We ran RPA@r²SCAN on PtCo$_2$CuAl$_4$ in R-3m, No. 166 and found that its formation energy is -0.54 eV/atom.

We ran MACE-MPA-0 (machine-learned potential) on Cd4Se3Te in Cm (-1.2% biaxial strain in the (100) plane) and found that its energy relative to the unstrained cell is 2.038 meV/atom and its mean in-plane stress, positive in tension is -0.863 GPa.